- RuWO5 [Amm2]: LDA DOS near E_F (about ±0.2 eV) 0.246 states/eV per atom
- β-lanthanum, (311) slab, slab thickness = 10.8 Å: RPBE DOS near E_F (about ±0.2 eV) 1.569 states/eV per atom
- 2H-niobium diselenide [P6_3/mmc], freestanding sheet, number of layers: 1: LDA (VWN) DOS near E_F (about ±0.2 eV) 0.929 states/eV per atom
- bismuth, film, in (0001) orientation,, around 8 angstroms thick, outermost bismuth swapped out for indium: PBE+D3(BJ)+SOC DOS near E_F (about ±0.2 eV) 0.421 states/eV per atom